First-principles data

We ran transition-state theory on optB88-vdW//r2SCAN+rVV10 on TiCl4 adsorbed on a full inhibitor layer of bis(dimethylamino)dimethylsilane (bound by SiMe2(NMe2)2 → SiC4H12N* + C2H6N*; 1.1 per nm²) on clean TiN(100) (1.78 nm² supercell) (remark: not checked against measurements; with estimated vibrations) and found that its Arrhenius activation energy of molecular desorption at 250 °C is 2.63 eV, its log10[k_des,mol (s⁻¹)] at 150 °C is -13.2, its log10[k_des,mol (s⁻¹)] at 250 °C is -7.2 and its log10[k_des,mol (s⁻¹)] at 350 °C is -3.1.

When the reaction SiPh(OMe)3 → SiPh(OMe)2* + OMe* (SiPh(OMe)3 = trimethoxy(phenyl)silane) on non-crystalline HfO₂ with 6.7 surface OH groups per square nanometer (1.19 nm² supercell) is calculated with r2SCAN+rVV10 (remark: this method missed its lab check on barriers; a lower path may exist; a proton moves first, over the path's highest saddle; one patch of a glass that a learned potential made), the transition-state energy of a proton's move on adsorption (relative to the separated reactants) is -1.15 eV.

When the exchange reaction WCl₆(g) + SiH₂Cl₂(g) → WHCl₅(g) + SiHCl₃(g) is calculated with ωB97M-V//ωB97X-D3(BJ), the ratio of the Eckart tunneling-corrected to the uncorrected rate constant for the highest TS at 100 °C is 1, the ratio of the Eckart tunneling-corrected to the uncorrected rate constant for the highest TS at 200 °C is 1, the ratio of the Eckart tunneling-corrected to the uncorrected rate constant for the highest TS at 300 °C is 1 and the ratio of the Eckart tunneling-corrected to the uncorrected rate constant for the highest TS at 400 °C is 1.

We ran BEEF-vdW on rescaled rev-vdW-DF2 geometries on the Al-terminated θ-CuAl₂(001) surface with one Al atom at 2.3 Å depth replaced by F (F displaced from the lattice site after relaxation) (remark: the same calculation in rev-vdW-DF2 missed its lab check on pure metals) and found that its incorporation energy of F in place of Al (F supplied by gaseous HF minus ½ H₂, displaced atom going to crystalline Al) is 0.26 eV and its solute segregation energy (zero at the corresponding site 4.7 Å deep, negative where this site is more stable) is -0.06 eV.

We ran LAK on r2SCAN geometries on an In atom (neighbours O at 2.04, 2.10, 2.13 and 2.25 Å; nearest metal Ga at 3.07 Å; 2.04 Å from the defect) at an O vacancy (charge +1; the missing O was bonded to 2 In, 1 Ga and 1 Zn; nearest metals In at 2.0 Å, In at 2.0 Å, Ga at 2.2 Å, Zn at 2.5 Å and Zn at 3.6 Å) in amorphous multicomponent oxide with In, Ga and Zn cations in a mole ratio of 1:3:2 (remark: not checked against measurements; a learned potential made the glass; the isotropic part lacks core polarization; this form is never the stable one in HSE06) and found that its a_iso(¹¹⁵In) is 916 MHz, its principal hyperfine parameter Aii of ¹¹⁵In (smallest in magnitude) is 883 MHz, its second-strongest principal hyperfine coupling to the indium-115 nucleus is 886 MHz and its A_max(¹¹⁵In) (hyperfine principal value of largest magnitude) is 978 MHz.

We ran ωB97M-V//ωB97X-D3(BJ) on gaseous CHF2O⁺ (rearranged, cation of: difluoromethoxy radical) and found that its ground-state spin multiplicity (2S + 1) is 1.

When a Ga atom (neighbours O at 1.83, 1.85 and 1.93 Å; nearest metal Ga at 3.07 Å; 1.91 Å from the defect) with the most spin in its sphere at an O vacancy (charge +1; the missing O was bonded to 3 Ga; nearest metals Ga at 1.9 Å, Ga at 2.3 Å, Ga at 2.5 Å, Ga at 2.7 Å and Ga at 2.9 Å) in amorphous Ga₂O₃ (a-Ga₂O₃) is calculated with r2SCAN (remark: a learned potential made the glass; the structure isn't a minimum in HSE06; this form is never the stable one in HSE06), the integrated s spin density within the atom's PAW sphere is 0.145 electrons, the p component of the local spin magnetization in the PAW sphere is 0.109 electrons and the local d spin magnetization in the PAW sphere is 0.003 electrons.

We ran harmonic transition-state theory on r2SCAN+rVV10//rev-vdW-DF2 on CH₃C(C)CCH₂* → CH₃C(C)CCH* + H* on Ru(0001) (remark: the same calculation in rev-vdW-DF2 missed its lab check on barriers) and found that its log10 k_fwd (s⁻¹) at 200 °C is 10.7, its log10 k_fwd (s⁻¹) at 300 °C is 11.2, its log10 k_fwd (s⁻¹) at 400 °C is 11.5 and its log₁₀(k_−1/s⁻¹), reverse step, per site with θ = 1 for each reacting adsorbate, T = 300 °C is 6.6.

We ran r2SCAN on Ta (elemental tantalum) in Im3̄m, No. 229 ((112)[1̄1̄1] shear loading, all other σij = 0) (remark: past the first instability in r2SCAN) and found that its lowest phonon frequency on a small supercell's q-grid at shear strain γ = 17.5% (zone-center acoustic modes omitted, negative for an unstable mode) is -0.76 THz.

We ran optB88-vdW//rev-vdW-DF2 on the reaction CCCC* → 2 C2* on Co/Si-terminated CoSi(100) (remark: not checked against measurements) and found that its energy change of the surface reaction, each species adsorbed on its own is 0.01 eV.

When wurtzite Al0.67Sc0.33N with Ga on 8.33% of the cation sites ((0001) film at 0% biaxial strain, one quasi-random Al28Sc16Ga4N48 cell, uniform polarization reversal through the layered hexagonal structure) is calculated with r2SCAN+rVV10, the Ps = ΔP/2 along the c axis is 111.5 μC cm⁻², the mean anion displacement relative to the cations is 1.069 angstrom and the effective charge of an anion over its travel is -3.02 e.

When the reaction AsO₂H(g) → AsO₂(g) + H(g) is calculated with ωB97M-V//ωB97X-D3(BJ) (remark: not checked against measurements), the bond cleavage energy at 0 K is 2.42 eV.